Relaxed structures from a DFT study of Au on Ga's site at the Ga core of the 90° Shockley partial in GaAs (F-43m)

They can include metastable forms and reference structures, such as a clean host or a free molecule. Learned potentials proposed many of the starting structures, and made any amorphous part.

The defect in the dipole's cell (As288AuGa287), relaxed in r2SCAN:
576
Lattice="19.6274 -19.6999 0.0151 21.968 19.6999 -0.0305 0 0 16.0337" pbc="T T T"
As 15.687 -13.529 0.009
Ga 18.01 -12.708 0.011
As 10.983 -10.254 0.021
As 17.973 -10.248 0.007
Ga 20.294 -9.434 0.006
As 20.324 -6.975 0.006
As 27.202 -6.989 0.002
Ga 22.642 -6.155 0.003
Ga 29.505 -6.197 0.021
Ga 8.589 -6.135 0.015
As 8.5 -3.685 0.023
As 22.759 -3.694 0.001
As 29.56 -3.739 0.015
Ga 3.818 -2.87 0.013
Ga 25.078 -2.864 -0.006
As 3.495 -0.413 0.044
Ga 1.139 0.418 0
As 35.452 2.829 0.003
As 7.673 2.89 0.011
As 21.134 2.869 -0.004
As 14.367 3.018 -0.004
Ga 23.465 3.704 -0.006
Ga 37.766 3.714 -0.014
Ga 16.644 3.758 0.01
As 30.604 6.104 0.031
As 16.718 6.194 0.011
As 23.579 6.159 -0.001
Ga 12.144 7.001 -0.013
Ga 19.008 6.995 0.003
Ga 25.908 6.971 0.002
Ga 32.942 6.958 0
As 12.137 9.429 -0.004
As 19.028 9.443 0.005
As 25.944 9.431 -0.001
Ga 14.434 10.216 0.031
Ga 21.324 10.267 -0.004
Ga 28.269 10.251 0.011
As 21.285 12.723 -0.009
As 28.241 12.712 -0.004
Ga 16.691 13.47 -0.007
Ga 23.587 13.544 -0.013
As 23.479 16.001 -0.023
Ga 18.852 16.802 -0.021
Ga 7.889 0.418 0.131
Ga 30.587 3.619 0.086
As 14.406 12.655 0.072
Ga 31.871 -3.012 0.217
Ga 13.845 0.64 0.259
As 32.429 -0.623 0.725
Ga 11.631 0.63 1.359
As 34.725 -0.611 1.741
Ga 12.184 -6.062 1.95
As 12.252 -3.589 1.867
Ga 24.313 0.425 1.93
As 10.981 2.958 1.919
As 16.994 -16.814 2.008
Ga 19.3 -15.984 2.012
As 19.181 -13.532 2.01
As 26.053 -13.501 1.995
Ga 14.478 -12.74 2.014
Ga 21.488 -12.716 2.008
As 14.469 -10.258 2.005
As 21.446 -10.261 2.007
As 28.307 -10.244 1.999
Ga 30.617 -9.497 2.008
Ga 9.819 -9.393 2.03
Ga 16.804 -9.428 2.012
Ga 23.749 -9.44 2.005
As 30.606 -7.071 2.013
As 16.838 -6.959 2.012
As 23.77 -6.986 2.006
As 9.831 -6.904 2.014
Ga 26.073 -6.174 2.003
Ga 19.176 -6.149 2.01
As 5.019 -3.678 2.029
As 19.297 -3.688 2.01
As 26.162 -3.716 2
Ga 35.106 -3.03 2.009
Ga 21.635 -2.86 2
Ga 28.465 -2.93 2.015
Ga 14.685 -2.802 1.978
As 28.783 -0.473 1.95
As 15.195 -0.388 2.039
As 21.955 -0.41 1.977
Ga 17.487 0.413 2.028
Ga 39.287 0.433 1.962
As 4.247 2.874 2.002
As 17.722 2.87 2.009
As 24.633 2.872 1.987
Ga 34.161 3.575 2.009
Ga 20.021 3.698 2.007
Ga 27.006 3.668 1.998
Ga 6.503 3.761 1.966
Ga 13.226 3.831 1.977
As 27.088 6.137 2.001
As 34.107 6.075 1.994
As 20.131 6.154 2.006
As 13.278 6.251 2.008
Ga 29.437 6.941 2.041
Ga 8.708 7.027 1.958
Ga 15.58 6.993 2.014
Ga 22.436 6.986 2.005
As 15.586 9.429 2.029
As 22.473 9.444 2.003
As 29.464 9.427 2.014
Ga 17.875 10.246 2.01
Ga 24.786 10.268 2.002
As 17.835 12.693 2.008
As 24.759 12.728 1.996
Ga 20.119 13.527 1.996
Ga 27.076 13.562 2.002
As 20.008 15.981 1.983
Ga 22.289 16.819 1.978
As 21.978 19.277 1.968
Ga 32.891 -6.295 2.119
Ga 7.337 -2.801 2.06
Ga 4.618 0.423 2.076
As 31.711 2.772 2.139
As 32.854 -3.865 2.242
As 6.971 -0.353 2.227
Ga 31.029 0.399 2.454
As 11.784 -0.364 3.652
Ga 11.2 -2.75 3.913
As 38.088 -0.425 3.909
Ga 27.634 0.406 3.905
Ga 35.701 0.418 3.878
Ga 9.866 3.816 3.936
As 20.445 -16.823 4.019
Ga 22.737 -15.992 4.021
As 15.685 -13.541 4.013
As 22.624 -13.543 4.017
Ga 18.01 -12.716 4.014
Ga 24.916 -12.721 4.013
As 10.986 -10.267 4.025
As 17.976 -10.256 4.012
As 24.869 -10.275 4.013
Ga 27.16 -9.469 4.005
Ga 13.31 -9.394 4.007
Ga 20.297 -9.44 4.012
As 20.326 -6.982 4.011
As 27.156 -7.037 4.011
As 13.33 -6.909 3.986
Ga 29.465 -6.328 4.016
Ga 22.641 -6.158 4.01
Ga 15.683 -6.108 4.019
Ga 8.676 -6.003 4.022
As 29.457 -3.913 4.004
As 36.238 -3.763 4.032
As 22.753 -3.7 4.004
As 15.78 -3.642 4.027
As 8.703 -3.494 4.023
Ga 3.778 -2.883 4.018
Ga 25.067 -2.876 4
Ga 18.161 -2.849 4.018
As 3.419 -0.429 4.021
As 25.332 -0.421 3.975
Ga 1.114 0.421 3.998
Ga 14.074 0.405 4.045
Ga 20.867 0.42 4.021
As 28.146 2.828 4.026
As 14.296 2.877 3.962
As 21.158 2.871 4.005
As 35.425 2.86 3.996
As 7.582 3.007 3.993
Ga 16.588 3.688 4.006
Ga 23.487 3.702 3.998
Ga 37.766 3.702 3.977
As 16.686 6.143 4.015
As 9.85 6.246 3.953
As 23.598 6.164 4.002
Ga 32.944 6.942 4.008
Ga 12.141 7.026 4.007
Ga 18.984 6.963 4.009
Ga 25.927 6.986 4.003
As 19.013 9.415 4.009
As 12.131 9.453 4.014
As 25.971 9.456 4.001
Ga 14.441 10.2 4.041
Ga 21.309 10.25 4.007
Ga 28.303 10.298 4.01
As 21.27 12.705 4.001
As 28.309 12.782 3.998
Ga 16.69 13.486 4.02
Ga 23.571 13.529 3.996
As 23.451 15.983 3.987
Ga 18.854 16.822 3.98
As 18.52 -0.406 4.069
Ga 30.57 3.61 4.133
As 30.598 6.095 4.073
As 14.424 12.629 4.081
Ga 31.666 -3.039 4.245
Ga 8.063 0.614 4.262
As 31.148 -0.635 4.773
Ga 10.302 0.603 5.286
As 28.844 -0.62 5.764
As 34.781 -0.476 5.926
Ga 39.25 0.422 5.932
As 10.945 2.92 5.911
As 16.969 -16.821 6.019
Ga 19.285 -15.994 6.025
As 19.169 -13.539 6.025
As 26.052 -13.505 6.031
Ga 14.517 -12.704 6.019
Ga 21.479 -12.724 6.026
As 21.436 -10.268 6.023
As 28.31 -10.251 6.008
As 14.491 -10.239 6.007
Ga 23.74 -9.451 6.02
Ga 30.611 -9.477 6.033
Ga 9.821 -9.398 6.027
Ga 16.821 -9.421 6.016
As 16.854 -6.961 6.012
As 23.756 -6.999 6.019
As 30.603 -7.047 6.042
As 9.832 -6.908 6.022
Ga 19.188 -6.15 6.016
Ga 26.058 -6.202 6.018
Ga 12.179 -6.058 6.006
As 26.122 -3.755 6.015
As 5 -3.704 6.01
As 19.311 -3.694 6.014
As 12.234 -3.571 6.002
Ga 28.42 -3.024 5.989
Ga 21.646 -2.865 6.013
Ga 35.08 -2.94 6.019
Ga 7.307 -2.815 6.001
As 21.967 -0.416 6.028
Ga 4.469 0.413 6.043
Ga 24.29 0.437 6.004
As 4.241 2.876 6.013
As 17.704 2.867 6.013
As 24.617 2.881 6.012
Ga 13.235 3.718 5.971
Ga 20.018 3.688 6.006
Ga 26.973 3.697 6.004
Ga 34.241 3.691 6.038
Ga 6.504 3.756 6.019
As 20.126 6.147 6.011
As 13.259 6.168 5.993
As 27.078 6.157 6.015
As 34.161 6.152 6.01
Ga 8.713 7.013 5.969
Ga 15.557 6.961 6.02
Ga 22.435 6.975 6.006
Ga 29.422 6.97 6.049
As 15.575 9.404 6.041
As 22.47 9.434 6.008
As 29.459 9.446 6.021
Ga 17.869 10.222 6.014
Ga 24.784 10.254 6.005
As 17.839 12.669 6.012
As 24.751 12.713 5.998
Ga 20.116 13.529 6.003
Ga 27.067 13.542 5.994
As 20.004 15.987 5.99
Ga 22.285 16.825 5.989
As 21.971 19.285 5.97
Ga 32.899 -6.286 6.095
Ga 14.644 -2.783 6.054
As 6.745 -0.404 6.069
Ga 17.336 0.421 6.07
As 32.867 -3.852 6.174
As 14.954 -0.335 6.183
As 31.912 2.826 6.152
Ga 32.552 0.444 6.458
As 10.173 -0.414 7.556
Ga 10.823 -2.789 7.909
As 25.497 -0.421 7.943
Ga 27.891 0.419 7.9
Ga 35.931 0.393 7.885
Ga 9.882 3.787 7.924
As 20.45 -16.825 8.032
Ga 22.746 -15.999 8.035
As 15.686 -13.53 8.03
As 22.636 -13.543 8.031
Ga 18.009 -12.708 8.031
Ga 24.925 -12.698 8.034
As 10.985 -10.257 8.035
As 17.973 -10.248 8.028
As 24.888 -10.25 8.027
Ga 13.319 -9.419 8.014
Ga 20.294 -9.434 8.027
Ga 27.188 -9.44 8.016
As 20.324 -6.975 8.027
As 27.202 -6.991 8.022
As 13.356 -6.948 7.989
Ga 22.642 -6.155 8.024
Ga 29.504 -6.198 8.039
Ga 8.598 -6.13 8.026
Ga 15.701 -6.135 8.02
As 36.228 -3.791 8.006
As 8.509 -3.675 8.015
As 15.822 -3.677 8.02
As 22.759 -3.694 8.022
As 29.56 -3.74 8.031
Ga 3.809 -2.872 8.024
Ga 18.181 -2.865 8.023
Ga 25.078 -2.863 8.014
As 18.496 -0.419 8.044
As 38.227 -0.435 7.969
Ga 1.113 0.416 8.039
Ga 7.912 0.394 8.033
Ga 20.827 0.42 8.017
As 35.452 2.829 8.022
As 7.648 2.871 7.991
As 21.135 2.868 8.02
As 28.184 2.856 7.985
As 14.373 3.011 8.003
Ga 23.467 3.705 8.015
Ga 37.765 3.713 8.007
Ga 16.652 3.757 8.015
As 30.604 6.103 8.047
As 9.845 6.216 7.965
As 16.714 6.192 8.024
As 23.581 6.16 8.017
Ga 12.144 6.988 7.994
Ga 19.007 6.993 8.016
Ga 25.91 6.972 8.02
Ga 32.943 6.956 8.015
As 12.135 9.418 8.006
As 19.025 9.44 8.021
As 25.947 9.433 8.015
Ga 14.431 10.209 8.045
Ga 21.321 10.264 8.011
Ga 28.273 10.254 8.025
As 21.281 12.72 8.007
As 28.247 12.717 8.006
Ga 16.688 13.467 8.009
Ga 23.583 13.541 8.003
As 23.472 15.997 7.992
Ga 18.85 16.8 7.998
As 3.456 -0.419 8.088
Ga 30.588 3.618 8.103
As 14.404 12.649 8.087
Ga 31.87 -3.013 8.233
Ga 13.895 0.628 8.235
As 32.429 -0.623 8.741
Ga 11.619 0.66 9.151
As 34.722 -0.613 9.759
As 12.227 -3.578 9.877
As 10.994 2.95 9.899
As 16.993 -16.814 10.03
Ga 19.3 -15.984 10.034
As 19.18 -13.532 10.031
As 26.073 -13.539 10.023
Ga 14.476 -12.741 10.035
Ga 21.487 -12.717 10.031
As 14.468 -10.259 10.029
As 21.446 -10.262 10.027
As 28.313 -10.265 10.014
Ga 30.618 -9.504 10.021
Ga 9.819 -9.399 10.042
Ga 16.803 -9.429 10.033
Ga 23.749 -9.44 10.03
As 30.605 -7.077 10.027
As 16.838 -6.961 10.039
As 23.771 -6.986 10.026
As 9.83 -6.911 10.025
Ga 19.176 -6.151 10.032
Ga 26.074 -6.175 10.022
Ga 12.18 -6.058 9.958
As 5.017 -3.686 10.035
As 19.297 -3.691 10.039
As 26.164 -3.717 10.018
Ga 35.105 -3.032 10.026
Ga 21.635 -2.86 10.023
Ga 28.467 -2.931 10.032
Ga 14.658 -2.804 9.999
As 28.786 -0.474 9.967
As 21.958 -0.412 10.008
Ga 24.315 0.426 9.954
Ga 39.28 0.433 9.989
As 4.277 2.868 10.026
As 17.7 2.868 10.029
As 24.633 2.871 10.007
Ga 34.16 3.575 10.026
Ga 6.554 3.709 10
Ga 20.008 3.694 10.026
Ga 27.006 3.668 10.016
Ga 13.231 3.838 9.978
As 27.088 6.136 10.018
As 34.105 6.075 10.012
As 20.124 6.151 10.022
As 13.275 6.255 10.018
Ga 8.724 7 9.981
Ga 15.579 6.992 10.03
Ga 22.431 6.983 10.021
As 15.585 9.427 10.045
As 22.47 9.441 10.018
As 29.463 9.425 10.03
Ga 17.874 10.244 10.027
Ga 24.784 10.264 10.017
As 17.834 12.692 10.025
As 24.757 12.725 10.01
Ga 20.118 13.526 10.014
Ga 27.076 13.554 10.013
As 20.008 15.979 10.001
Ga 22.289 16.816 9.997
As 21.969 19.273 10.004
Ga 32.89 -6.299 10.134
Ga 7.342 -2.842 10.057
As 15.102 -0.38 10.108
Ga 4.649 0.419 10.078
Ga 17.423 0.414 10.072
Ga 29.436 6.94 10.057
As 7.045 -0.385 10.166
As 31.71 2.772 10.156
As 32.853 -3.868 10.258
Ga 31.031 0.399 10.47
As 11.487 -0.339 11.445
Ga 11.111 -2.741 11.912
As 38.08 -0.427 11.931
Ga 27.64 0.405 11.922
Ga 35.696 0.418 11.897
As 20.46 -16.823 12.035
Ga 22.755 -15.997 12.039
As 15.683 -13.541 12.032
As 22.634 -13.547 12.034
Ga 18.007 -12.716 12.032
Ga 24.93 -12.737 12.032
As 10.983 -10.265 12.042
As 17.975 -10.258 12.031
As 24.876 -10.287 12.029
Ga 27.168 -9.48 12.02
Ga 13.304 -9.382 12.025
Ga 20.295 -9.441 12.03
As 20.328 -6.984 12.029
As 27.159 -7.045 12.025
As 13.318 -6.892 12.005
Ga 29.467 -6.332 12.031
Ga 22.641 -6.157 12.027
Ga 15.674 -6.101 12.038
Ga 8.664 -6.039 12.036
As 29.458 -3.917 12.02
As 36.238 -3.763 12.049
As 22.757 -3.701 12.022
As 15.758 -3.634 12.049
As 8.672 -3.543 12.031
Ga 3.795 -2.89 12.036
Ga 25.07 -2.877 12.018
Ga 18.143 -2.847 12.037
As 3.465 -0.433 12.034
As 25.34 -0.423 11.992
Ga 1.143 0.422 12.013
Ga 20.845 0.42 12.04
As 28.148 2.828 12.043
As 7.701 2.946 12.024
As 14.25 2.907 11.993
As 21.146 2.869 12.024
As 35.423 2.86 12.013
Ga 16.562 3.684 12.024
Ga 23.479 3.7 12.015
Ga 37.763 3.702 11.995
Ga 9.989 3.77 12.011
As 16.677 6.143 12.034
As 9.87 6.21 11.972
As 23.592 6.161 12.019
Ga 32.943 6.944 12.025
Ga 12.147 7.029 12.027
Ga 18.977 6.96 12.025
Ga 25.922 6.982 12.02
As 19.012 9.415 12.026
As 25.966 9.45 12.018
As 12.133 9.455 12.028
Ga 21.309 10.249 12.023
Ga 28.296 10.287 12.026
As 21.273 12.706 12.017
As 28.297 12.768 12.013
Ga 16.69 13.487 12.037
Ga 23.575 13.529 12.012
As 23.462 15.984 12.002
Ga 18.854 16.821 11.997
As 18.487 -0.403 12.094
Ga 13.837 0.457 12.053
As 30.598 6.096 12.09
Ga 14.443 10.201 12.058
As 14.424 12.63 12.097
Ga 8.119 0.533 12.215
Ga 30.57 3.611 12.15
Ga 31.667 -3.041 12.261
As 31.15 -0.637 12.789
Au 10.381 0.382 13.486
As 28.846 -0.621 13.781
As 34.778 -0.477 13.944
Ga 39.258 0.423 13.943
As 16.971 -16.822 14.032
Ga 19.287 -15.995 14.035
As 19.17 -13.54 14.038
As 26.075 -13.536 14.037
Ga 14.513 -12.699 14.036
Ga 21.48 -12.725 14.038
As 21.438 -10.27 14.036
As 28.316 -10.262 14.022
As 14.487 -10.232 14.022
Ga 23.741 -9.45 14.028
Ga 9.819 -9.399 14.047
Ga 16.819 -9.419 14.032
As 16.851 -6.959 14.026
As 23.757 -6.999 14.032
As 9.824 -6.91 14.043
Ga 19.185 -6.15 14.03
Ga 26.06 -6.204 14.03
Ga 12.159 -6.022 14.018
As 26.124 -3.757 14.03
As 5.011 -3.701 14.034
As 19.308 -3.695 14.025
As 12.179 -3.525 14.019
Ga 28.423 -3.026 14.005
Ga 21.644 -2.866 14.027
Ga 35.079 -2.941 14.036
Ga 7.334 -2.846 14.029
As 21.97 -0.418 14.032
Ga 4.548 0.419 14.036
Ga 24.292 0.437 14.015
As 4.272 2.874 14.024
As 11.013 2.886 13.996
As 17.681 2.867 14.031
As 24.616 2.881 14.026
Ga 6.555 3.711 14.043
Ga 20.001 3.685 14.022
Ga 26.973 3.696 14.019
Ga 13.225 3.785 14.019
As 20.12 6.146 14.028
As 13.28 6.218 14.021
As 27.076 6.156 14.031
As 34.159 6.154 14.028
Ga 8.732 6.997 13.986
Ga 15.573 6.988 14.042
Ga 22.431 6.974 14.023
As 22.469 9.434 14.024
As 29.457 9.444 14.039
Ga 17.879 10.235 14.031
Ga 24.784 10.254 14.022
As 17.845 12.679 14.028
As 24.754 12.715 14.015
Ga 20.122 13.535 14.019
Ga 27.071 13.541 14.015
As 20.011 15.992 14.005
Ga 22.295 16.826 14.005
As 21.985 19.286 13.977
Ga 30.614 -9.479 14.051
As 30.604 -7.049 14.059
Ga 32.899 -6.286 14.112
Ga 14.597 -2.761 14.063
As 6.869 -0.409 14.099
Ga 17.255 0.427 14.072
Ga 34.24 3.692 14.055
Ga 29.42 6.969 14.066
As 15.587 9.425 14.06
As 32.867 -3.852 14.191
As 14.831 -0.304 14.173
As 31.912 2.826 14.169
Ga 32.55 0.445 14.476
As 10.131 -0.425 15.857
Ga 27.891 0.418 15.916
Ga 35.933 0.394 15.898
Ga 9.926 3.799 15.941
As 20.451 -16.825 16.038
Ga 22.746 -16 16.04
As 22.639 -13.543 16.038
Ga 24.926 -12.696 16.026
As 24.888 -10.248 16.031
Ga 13.314 -9.407 16.027
Ga 27.189 -9.438 16.024
As 13.347 -6.932 15.997
Ga 15.696 -6.127 16.028
As 36.23 -3.788 16.023
As 15.812 -3.669 16.013
Ga 18.174 -2.861 16.028
Ga 10.803 -2.779 15.987
As 18.494 -0.416 16.015
As 25.497 -0.421 15.955
As 38.23 -0.434 15.979
Ga 20.825 0.421 16.009
As 28.185 2.856 16
As 9.847 6.228 16
